Calculated properties

Ba3Mn2CoO9 (R3m), neutral Co-on-Mn antisite (site 2 of 2), 30-atom cell, from the pure elements
functional: r2SCAN
remark: doubtful: the run may have ended in a false, metastable or unconverged electronic or spin state
formation energy: 3.35 eV

A15 V3Au (Pm-3n), magnesium dopant on a gold site (Mg_Au), 1 of 8 replaced
functional: MS1
density of states within about 0.4 eV of the Fermi level: 1.206 states/eV per atom

triclinic CaAu10Ag2 (P-1), neutral silver vacancy (V_Ag), 26-atom supercell
functional: r2SCAN
density of states within about 0.4 eV of the Fermi level: 0.247 states/eV per atom

orthorhombic Ni3Pt3Al2 (Fmmm)
functional: r2SCAN
bulk modulus: 220 GPa

triclinic SmLu3S8 (P1)
functional: SevenNet-0 (machine-learned potential)
volume: 19.7 Å³ per atom

Sc3Se2S (Immm), (001) surface, 11.4 Å film
functional: HISS
density of states within about 0.2 eV of the Fermi level: 0.364 states/eV per atom

cubic LaInF6 (Fm-3m), neutral lanthanum self-interstitial (La_i), 32-atom cell, chemical potentials of the pure elements
functional: PBEsol
remark: doubtful
formation energy: -0.53 eV

monoclinic Nb2TiSnS4Se4 (C2/m)
functional: LDA
volume: 19.9 Å³ per atom

tetragonal SrCa2NSb (P4/mmm)
functional: PBEsol
bulk modulus: 58 GPa

cubic MgLaRh4 (F-43m), neutral magnesium-on-lanthanum antisite defect (Mg_La), 24-atom cell, chemical potentials of the pure elements
functional: SCAN+rVV10
remark: doubtful: it includes the strain energy of another functional's geometry
formation energy: 1.36 eV

orthorhombic Nb12InSb3 (Pmmm), neutral niobium vacancy (V_Nb) (site 3 of 5), 32-atom cell, chemical potentials of the pure elements
functional: PET-OMAD-S (machine-learned potential)
formation energy: 2.15 eV

ScFeSi (I4/mmm), (100) surface, 5.8 Å film
functional: HISS
remark: doubtful: it includes the strain energy of another functional's geometry
surface energy: 1.38 J/m²

Mn4CrSe8 (R-3m), neutral Se interstitial, 26-atom cell
functional: PBEsol
density of states within about 0.4 eV of the Fermi level: 0.644 states/eV per atom
spin polarisation near the Fermi level: -19.91 %
net spin moment of the cell: 32.3 μB
largest spin moment on one atom: 3.836 μB

stannite-type Cu2ZnSiTe4, germanium dopant on a copper site (Ge_Cu), 1 of 10 replaced
functional: r2SCAN
lattice constant a: 6.030 Å
lattice constant c: 12.03 Å
mean distance from the doped site to its 4 nearest neighbours: 2.860 Å
change in volume per atom: 2.870 %

monoclinic SnGeBi4Se8 (Cm)
functional: HSE06+D3(BJ)
calculated smallest direct gap: 0.222 eV

trigonal ZrTi4NbN6 (P3m1), neutral titanium vacancy (V_Ti) (site 3 of 4), 48-atom supercell
functional: mBEEF
remark: doubtful: the cells may differ in a second way, such as a distortion that only some of them made, so their differences needn't come from the stated change
density of states within about 0.4 eV of the Fermi level: 0.367 states/eV per atom